Simulation summary

At the one-shot HSE06 on r2SCAN+rVV10 orbitals and geometries level, a free-standing HfO2 slab (parent phase: monoclinic P21/c, orientation: (011), cation layers: 8) (with 3 HCl taken up on each face per 37 Å² cell) (remark: not checked against measurements) shows a surface energy γ (mean of both faces, relative to the crystal and free HCl at 0 K) of -0.2 J/m2, an excess energy over the bulk monoclinic (P21/c) polymorph and free HCl molecules at 0 K of -56.4 meV per cation and a binding energy per adsorbed HCl relative to the pristine film (negative for favorable binding) of -1.402 eV.